magnesium iodide, isolated sheet by HSE06 hybrid DFT => EA 2.42 eV
CrGeTe2 (space group Pnnm, No. 58) by vdW-DF-cx => density of states N(E) averaged over approximately EF ± 0.2 eV 0.266 states/eV per atom, near-EF spin polarization 97.66 %, largest local spin magnetic moment μ_spin 3.781 Bohr magnetons
zinc-blende cobalt mononitride, (110) surface, 7.5 Å film by DFT (PBE) => density of states N(E) averaged over approximately EF ± 0.2 eV 0.767 states/eV per atom
TaTi3Si4 (space group Pmmm), neutral Ti-on-Ta antisite, 32-atom cell, from the pure elements by DFT (PBEsol) => defect formation enthalpy ΔHf -0.62 eV
CoAs (space group Pnma), (001) surface, 8.8 Å film by DFT (PBE) => surface energy 1.08 J m-2
nickel(II) oxide (space group P42/mmc, No. 131), (101) surface, 7.3 Å film by rigid-ion Morse (force field) => surface energy 0.90 J m-2
tetradymite-type Bi2Se2Te, isolated sheet, 3 layers by r2SCAN+D4 => ionization potential 5.65 eV
Al2Cu (space group Immm, No. 71), (001) surface, 16.6 Å film by DFT (PBEsol) => average nearest-neighbor distance 2.669 angstrom, separation of the film's two opposite outermost atomic planes 15.12 angstrom, shortest interatomic distance 2.665 angstrom